DFT results

Mn-doped Mo(110)/bilayer graphene coincidence interface (lowest-energy site, 1 solute per 1.12 nm², 16:22 surface-cell match, 6.2° rotation, graphene strained -0.1% and -2.6%) was studied in r2SCAN+rVV10 (remark: an idealized interface, with no sites tried inside the graphene), where its shortest Mn-Mo distance from the solute equals 2.69 Å, its shortest Mn-C distance from the solute equals 3.05 Å, its Bader charge of the Mn solute equals 0.34 e, its Hirshfeld magnetic moment of the Mn solute equals 3.74 μB and its Voronoi volume of the Mn solute equals 16.9 Å³.